We ran HSE06 on CoMoTiHf (#216) and found that its near-Fermi-level density of states (DOS, window half-width ≈ 0.2 eV) is 0.433 states/eV per atom and its average electron speed at the Fermi level is 5.810 10⁵ m/s.

We ran r²SCAN+SOC on Al3Au3Se5S (#8) (remark: doubtful) and found that its average electron effective mass is 0.31 m0.